DFT results

Formula & Space group & Functional & Remark & Result & expt. \\
\hline
(110) Al2Se3 surface & Cc & r²SCAN & may be polar & surface energy γ 0.52 J/m2 & - \\
Zn2TiON2 & Cmc21 & r²SCAN & - & mass density 5.09 g/cm3; decomposition energy ΔE_d (compound minus competing phases) 18 meV atom⁻¹; cohesive energy of the solid 4.58 eV/atom & - \\
Ca2AlCrO5 & Ima2 & r²SCAN & - & heat of formation -3.07 eV/atom & - \\
(10-12) Ir3Zn2Si surface & P-3m1 & r²SCAN & - & E_vac − E_F 5.13 eV & - \\
In4As3Te & I-42m & r2SCAN+rVV10 & - & net magnetization 0.00 μB/atom & - \\
ZrTi2N & C2/m & r²SCAN & - & net magnetization 0.00 μB/atom & - \\
BaCO3 & R-3c & r²SCAN & - & net magnetization 0.00 μB/atom & - \\
ReN2 & P21/c & r²SCAN & - & mass density 13.26 g/cm3; decomposition energy ΔE_d (compound minus competing phases) 87 meV atom⁻¹; cohesive energy of the solid 5.61 eV/atom; density of states at the Fermi energy 0.03 per eV per atom & - \\
Y3Rh2Si3 & Cmcm & r²SCAN & - & net magnetization 0.00 μB/atom & - \\
RuIn3 & P42/mnm & r²SCAN & - & heat of formation -0.24 eV/atom & - \\
(332) Hf2Co surface & I4/mcm & r²SCAN & - & E_vac − E_F 3.92 eV & - \\
CoNbO4 & C2/m & BEEF-vdW & - & heat of formation -1.93 eV/atom & - \\
Ho4InS2 & Cmcm & r2SCAN+rVV10 & - & average volume per atom 24.2 Å³ per atom & - \\
RbSc5Te8 & C2/m & HSE06 & - & calculated band-gap energy 1.05 eV & - \\
CuMg2InSe4 & Cm & HSE06 & - & calculated minimum direct band gap 1.03 eV & - \\
orthorhombic Fe3B & - & r²SCAN & - & elastic shear modulus 107 GPa; E-modulus 274 GPa & Fe3B (amorphous): Young's modulus = 185 GPa (at magnetic saturation) \\